First-principles data

Y5Te (Cm, #8) | r²SCAN | orbital-resolved DOS at EF for Y 4d (eV⁻¹ per Y atom): 0.69 | orbital-resolved DOS at EF for Te 5s (eV⁻¹ per Te atom): 0.009 | orbital-resolved DOS at EF for Te 5p (eV⁻¹ per Te atom): 0.060
Y2WO6 (P2_12_12_1, #19) | r²SCAN | theoretical density: 6.51 g/cm³ [experimental value: Y2WO6 (P21/m): density = 6630 kg/m³]
Au4AlGe (C2/c) | r²SCAN | ε″ (interband, 3 eV): 9.4 | ε″ (interband, 5 eV): 5.1
FrMnFeF6 (Imma, #74) | r2SCAN+U | effective mass of holes in the a direction: 1.1 mₑ | c-axis hole effective mass: 7.1 mₑ | hole effective mass along the b axis: 7.6 mₑ
La4PdAu (P4/mcc, #124) | r²SCAN | elastic constant C11: 78.0 GPa | elastic constant C12: 49.9 GPa | elastic constant C13: 35.5 GPa | elastic constant C33: 57.1 GPa | elastic constant C44: 12.4 GPa | elastic constant C66: 16.6 GPa
NaMn2Cl5 (Cmcm) | r2SCAN+U+rVV10 | abs(CQ) for Mn: 38.9 MHz | highest pure quadrupole resonance frequency of manganese: 11.4 MHz
Sc2CrMn3 (C2, #5) | r²SCAN | unscreened plasma frequency: 1.27 eV | RMS Fermi velocity: 1.16 ×10⁵ m/s | figure of merit ρ0λ: 38.8 ×10⁻¹⁶ Ω m² | lowest free-carrier plasma energy: 1.14 eV | plasma frequency along the direction where it is highest: 1.35 eV | resistivity × MFP along the best axis: 35.2 ×10⁻¹⁶ Ω m²
VCrRu (Amm2) | r²SCAN | modulus of rigidity (G): 111 GPa | elastic modulus: 279 GPa | ν: 0.25 | theoretical density: 8.56 g/cm³ | incompressibility K: 188 GPa | AU: 0.04
Ba2CuZn6Ga (R-3m) | r²SCAN | volume: 21.5 A^3/atom
LaInBi3 (P2_1/m, #11) | r2SCAN+rVV10 | formation enthalpy: -0.43 eV atom⁻¹
Cs2TaF7 (C2/c, #15) | r²SCAN | mean Bader charge on cesium atoms: 0.94 e | mean Bader charge on tantalum atoms: 3.29 e | mean Bader charge on fluorine atoms: -0.74 e
LaInSnGe (Pmmm, #47) | r²SCAN | abs(CQ) for Ge: 68.2 MHz | highest pure quadrupole resonance frequency of germanium: 11.3 MHz